amorphous oxide with a metal composition of In:Ga:Zn = 1:1:2, 18 In atoms, quenched, defect-free, sample ID 8 by r²SCAN with semicore states (remark: such values missed their lab check, which had only other elements; a learned potential made the glass) => average magnitude of the ¹¹⁵In quadrupole coupling constant C_Q over all In atoms 225 MHz, mean absolute value of C_Q (e²qQ/h) for ¹¹⁵In in the 8 InO5 polyhedra 233 MHz, mean absolute value of C_Q (e²qQ/h) for ¹¹⁵In in the 8 InO6 polyhedra 188 MHz